Computed values

When tetragonal Zr3Te (I-4) is calculated with r2SCAN meta-GGA, the shear modulus is 43 GPa and the Young's modulus is 114 GPa.
We ran r2SCAN meta-GGA on tetragonal NaAlSi2N4 (I-4) and found that its shear modulus is 106 GPa and its Young's modulus is 271 GPa.
We ran r2SCAN meta-GGA on rhombohedral Li2SrAg2Sb2 (R-3m) and found that its shear modulus is 26 GPa and its Young's modulus is 64 GPa.
We ran r2SCAN+U on cubic CsFeO2 and found that its shear modulus is 22 GPa and its Young's modulus is 61 GPa.